Calculated properties

AgInSnSe4 (#74)
functional: r²SCAN+rVV10
calculated spin-orbit-corrected direct band-gap energy: 0.35 eV

Sr2Hf3O8 (#12)
functional: r²SCAN
calculated spin-orbit-corrected direct band-gap energy: 5.05 eV